Simulation summary

Q: What does HISS give for regular silicon-oxygen bond near the interface of amorphous La2O3 on amorphous SiO2 (2.7 Å into the amorphous SiO2 from interface 1, total charge 0, reaction: Si-O + HCl → Si-Cl + H-O) (remark: one path at one site in one model; may include a change elsewhere in the stack; not checked against measurements)?
A: The barrier for the forward reaction is 3.14 eV, the activation energy of the reverse reaction is 3.78 eV and the energy change of the reaction (products minus reactants) is -0.65 eV.

Task: estimate the PBEsol ΔSCF on r2SCAN+rVV10 geometries result for a C atom (in CH3; bonded to 3 H, and to 3 Co of the surface) of reacted ZnMe2 (split into CH3Zn (on Co) and CH3 (on Co)) on bare Co(0001) surface (coverage 1.19 per nm²) (remark: its lab check passed, but had no case like this; other products may be lower).
Answer: EB(C 1s) (EF = 0, calibrated to one experimental line) 283.91 eV

Q: What does DFT (r2SCAN) give for an O atom (bonded to 4 Zn; 3.83 Å from the defect) at interstitial H (charge +1; as a hydroxyl; nearest metals Zn at 2.2 Å, Zn at 2.4 Å, Zn at 2.4 Å, Zn at 2.7 Å and In at 2.7 Å) in amorphous In-Zn oxide (In:Zn = 1:5) (remark: such values missed their lab check; a learned potential made the glass; includes a lasting rearrangement of the glass; the sign means little, as η is near 1)?
A: The ¹⁷O NMR quadrupolar coupling parameter C_Q is 2.98 MHz and the asymmetry parameter of the nuclear quadrupole interaction is 0.92.

Q: What does HSE06 on r2SCAN geometries give for an O atom (bonded to 2 Ga and 1 Zn; 2.24 Å from the defect) at interstitial H (charge -1; as a hydroxyl; nearest metals Ga at 2.4 Å, Ga at 2.7 Å, Ga at 2.7 Å, In at 2.7 Å and In at 2.8 Å) in amorphous phase of In-Ga-Zn-O with 1:3:2 cation stoichiometry (remark: such values missed their lab check; a learned potential made the glass; metals trap two of the electrons, and in HSE06 such forms are almost never as stable as charge +1)?
A: The ¹⁷O NMR quadrupolar coupling parameter C_Q is 4.46 MHz.

Task: estimate the PBEsol ΔSCF on r2SCAN+rVV10 geometries result for a C atom (bonded to 3 H and N; C-N 1.50 Å) of intact adsorbed Sn(NMe2)4 on clean β-Si3N4(0001) slab (coverage 0.67 per nm²) (remark: not checked against measurements; the surface is metastable, as it has a lower form).
Answer: C 1s XPS peak shift in binding energy, referenced to the C site bonded to 3 H and N in the gas-phase TDMASn precursor -0.41 eV

Q: What does HSE06 on r2SCAN+rVV10 geometries give for Ba/W co-substituted Pca2₁ HfO2 (Ba on 6.25% of cation sites, W on 6.25% of cation sites) (stress-free, one quasi-random Hf28Ba2W2O64 cell, uniform polarization reversal with oxygen crossing the cation planes, through Pbcm) (remark: not checked against measurements)?
A: The ΔEsw (switching barrier) is 149.4 meV per formula unit.

Q: What does binary-encounter-Bethe (BEB) theory on G0W0 levels//ωB97X-D3(BJ) give for gaseous SnCpCl3 (name: trichloro(cyclopentadienyl)tin) (remark: not checked against measurements)?
A: The Maxwellian electron-impact ionization rate coefficient at Te = 2 eV is 6e-16 m³/s, the Maxwellian electron-impact ionization rate coefficient at Te = 3 eV is 5.2e-15 m³/s, the Maxwellian electron-impact ionization rate coefficient at Te = 5 eV is 3.5e-14 m³/s and the Maxwellian electron-impact ionization rate coefficient at Te = 10 eV is 1.8e-13 m³/s.

Q: What does rev-vdW-DF2//r2SCAN+rVV10 give for the reaction Br* + H* → HBr(g) (recombinative desorption) at two neighbouring rebonded atoms at a step's foot (Si-Br and Ge-H) on 2×1-reconstructed Si(001) with rebonded SB steps, otherwise H-terminated (4.73 nm² cell) (remark: not checked against measurements)?
A: The ΔE_rxn (separated products) is 2.79 eV.

Q: What does hybrid DFT (HSE06) give for B substituting for Si at the Σ3 (112)[1-10] symmetric tilt grain boundary in diamond-cubic Si (charge -1, one solute atom per 1.45 nm²) (remark: not checked against measurements; no finite-size charge correction; its zero is rough, as the thin grains aren't like the bulk)?
A: The segregation energy at the most stable site, relative to a substitutional site in bulk Si (negative = favorable segregation) is -0.27 eV.

Q: What does HISS give for oxygen vacancy (V_O) in the vicinity of the GeO2/Ge(001) interface (4.8 Å into the amorphous GeO2 from interface 1, at a site bonded to 2 Ge, Fermi level at the VBM of Ge, against O2 molecules) (remark: one site in one model; not converged with the cell's size; not checked against measurements)?
A: The E^f (q = +2) is 5.36 eV.

Task: estimate the DFT (r2SCAN) result for a complex of substitutional P and substitutional Sn (PGe–SnGe) in diamond-cubic Ge (at the measured lattice, charge +1, C3v symmetry, atom: the defect's P, with 3 Ge and 1 Sn as neighbours).
Answer: on-site IFC along the stiffest principal axis (rest of the lattice fixed) 11.4 eV/Å², intermediate principal value of the onsite force-constant tensor Φii (all other atoms clamped) 11.0 eV/Å² and on-site force constant along the softest direction (all other atoms fixed) 11.0 eV/Å²

Q: What does hybrid DFT (HSE06) give for a Fe dopant on a Zr site (FeZr) in monoclinic ZrO2 (net spin 5 μB at charge +1 and 4 μB at charge 0) (remark: the spin is unsure; the host also self-traps holes; such energies were too low in their lab check)?
A: The vertical hole photoionization energy of the defect in charge state +1 is 2.06 eV.

Task: estimate the PBEsol ΔSCF on r2SCAN+rVV10 geometries result for a C atom (in a molecule with no bond to the surface; bonded to 3 H and C; one of 2 alike) of intact adsorbed ZnEt2 on silylated SiO2 (α-cristobalite, (101) face) with 2.4 –OSi(CH₃)₃ and 2.4 residual OH per nm² (coverage 0.61 per nm²) (remark: not checked against measurements; one of several forms of this termination).
Answer: ΔEB(C 1s) versus C bonded to 3 H and C in ZnEt2 vapour -1.42 eV

Task: estimate the DFT (r2SCAN) result for an In atom (bonded to 6 O at 2.14 to 2.29 Å) in amorphous phase of In-Ga-Zn-O with 5:1:3 cation stoichiometry (defect-free, quenched sample 6) (remark: such values missed their lab check, which had only other elements; a learned potential made the glass).
Answer: ¹¹⁵In C_Q -139 MHz and asymmetry parameter of the nuclear quadrupole interaction 0.76

Task: estimate the PBEsol on HSE06 geometries result for a complex of an Y dopant on an Al site and a vacancy on the O sublattice (YAl–VO) in alpha-Al2O3 [R-3c] (charge +1, spin 1/2, about C1 symmetry).
Answer: combined contribution of all aluminum atoms to the net spin magnetisation 0.47 electrons, combined contribution of all oxygen atoms to the net spin magnetisation 0.30 electrons and combined contribution of all yttrium atoms to the net spin magnetisation 0.23 electrons

Q: What does DFT (r2SCAN) give for a complex of an Al dopant on a La site and a Hf dopant on a La site (AlLa–HfLa) in hexagonal La2O3 (charge +1)?
A: The O Bader charge (one atom, 0.9 Å from the defect center) is -1.49 e, the O Bader charge (one atom, 2.2 Å from the defect center) is -1.51 e, the average partial charge from Bader analysis of 2 oxygen atoms 2.6 Å away from the defect center is -1.38 e, the average partial charge from Bader analysis of 2 oxygen atoms 2.9 Å away from the defect center is -1.52 e, the average partial charge from Bader analysis of 2 oxygen atoms 3.0 Å away from the defect center is -1.42 e and the average partial charge from Bader analysis of 2 lanthanum atoms 3.1 Å away from the defect center is 2.09 e.